Computed values

Compound  Space group  System  observed  Functional  Remark  Maximum spin magnetic moment on a single atom [Bohr magnetons]
Ag2 Ni1 O2  No. 166  nitrogen incorporated on the oxygen sublattice (NO), 12.5% N doping  -  HSE06  -  1.586
MnPt2Se6  C2/m  sheet, 2 layers  -  HSEsol  -  3.686
(001) In1 O4 Ru1 surface  No. 13  10.4 Å slab  -  r2SCAN  not the ground state  1.643
Fe6 Ge6 U1  No. 191  silicon incorporated on the germanium sublattice (SiGe) (site 3 of 3), 16.7% Si doping  -  PBEsol  -  1.362
(001) Br4 Cl2 Ir1 K2 surface  No. 12  11.7 Å slab  -  MGGAC  -  0.706
Fe2 O3 Se2 Sm2  No. 139  -  -  HSE06  -  4.901
Br4 Cl4 Li1 Mn2 Na3  No. 6  -  -  LDA  -  4.298
Fe1 La2 O6 Sn1  No. 148  -  -  SOGGA11  not the ground state  3.548
CaCr2O6  C2/m  -  -  SCAN  -  1.057
Cu1 F4 Na2  No. 14  -  -  LDA  -  0.657
V3O7  Pmmn  -  -  LDA  doubtful: the moment doesn't fit the electron count, so bands are partly filled on this k-mesh  0.473
As2 Ni2 O8 Sr1  No. 148  -  -  PBEsol  -  1.563
CsCuC2  P42/mmc  neutral Cu vacancy, 32-atom cell  -  HSE06  doubtful: differences from other cells or methods may come from unequal k-meshes, smearings or other settings  0.187
C4 K3 N4 O2 Re1  No. 2  neutral antisite nitrogen on the carbon sublattice (NC) (site 1 of 2), supercell size: 28 atoms  -  r2SCAN+rVV10  doubtful: the result may have an error that comes from the set-up or the analysis  0.143
GdAlO3  R-3c  -  GdAlO3 (Pnma): ordered moment 6.1 μB (for Gd, below 0.83 of the Néel temperature, neutron diffraction)  PBEsol  -  6.787
(0001) rhombohedral HoOF surface  -  12.5 Å slab  -  PBEsol+U  -  3.939